At the DFT-r2SCAN level, Pt1 Sc1 Sn1 (P-62m) shows a CIE L* of 77, an a* of -4, a yellowness (b*) of 0.00 and a chroma C* of 4.
At the DFT-r2SCAN level, As2 Fe1 U1 (P4/nmm) shows a magnitude of ms(U) with SOC of 2.07 μ_B and a magnitude of ms(Fe) with SOC of 2.92 μ_B.
At the DFT-r2SCAN level, Co6 Ge6 Tm1 (P6/mmm) shows a cell volume per atom of 13 A^3/atom.
At the DFT-r2SCAN level, CaTiN2 (Pmmn) shows a CBM effective mass of 0.36 mₑ.
According to DFT-r2SCAN, As2 Co1 Ta6 (P-62m) has an As quadrupolar coupling constant CQ (absolute value) of 1.23 MHz and a frequency of the uppermost As NQR line of 0.615 MHz.
At the r2SCAN+U level, Ba3 Fe1 Na1 O6 (R-3c) shows a hull distance of 0.0 meV atom⁻¹ and a crystal density of 5.73 g/cm^3.
According to r2SCAN+rVV10, C10H16N10OS2 (P-1) has a theoretical bandgap energy of 2.4 eV.
At the DFT-r2SCAN level, Co3 Ge1 (Fm-3m) shows an imaginary dielectric function ε2 (interband only) at 0.5 eV of 6.6, an imaginary dielectric function ε2 (interband only) at 0.75 eV of 7.6, an imaginary dielectric function ε2 (interband only) at 1 eV of 12, an imaginary dielectric function ε2 (interband only) at 1.25 eV of 6.4, an imaginary dielectric function ε2 (interband only) at 1.5 eV of 16 and an imaginary dielectric function ε2 (interband only) at 2 eV of 30.